Computed values

formula & case & functional & remark & intensity-weighted band centre (harmonic) [cm⁻¹] & harmonic frequency with H replaced by D [cm⁻¹] \\
\hline
β-Si3N4(0001) with 6.0 NH2/nm² and 6.0 NH/nm² & band of the bend of NH bonded to two Si (2 modes per cell) at the reacting site before the step N-H* + Si(nPr)Cl3 → N-Si(nPr)Cl2* + HCl, computational cell 1.5 nm² in area & r²SCAN+rVV10 & such values missed their lab check in r2SCAN+rVV10 & 1211 & 1016 \\